First-principles data

B3LYP-D4/C-PCM with no outer waters predicts that [Hg(NH2OH)2(H2O)3]²⁺ in aqueous solution (distorted square pyramidal, singlet, ligand bound by 2 amine N, protonated at O on N ×2; ligand, in any protonation state: hydroxylamine) has a Hg–N(amine) bond length of 2.153 angstrom, a min. Hg–water bond length of 2.568 angstrom and a Hg–H2O bond length (max) of 2.748 angstrom.